First-principles data

Formula & Case & Method & Remark & Result \\
\hline
tmeda adsorbed on Ni-terminated δ-Ni2Si(100) (axes b < a < c) & tmeda: tetramethylethylenediamine & rev-vdW-DF2 & this method missed its lab check & adsorption energy (negative values indicate binding) -2.47 eV; formation energy referenced to gas-phase CH4, NH3 and H2 3.27 eV \\
gas-phase reaction MnCp(C2Me2)(CO)2 → MnCp(CO)2 + butyne & C2Me2: 2-butyne, butyne: 2-butyne & PBE0-D3(BJ) & this method missed its lab check; a ground state's spin is unsure & bond dissociation energy at 298 K (as an enthalpy) 111.2 kJ mol⁻¹; ΔrS(298 K, 1 bar) 201 J/(mol K) \\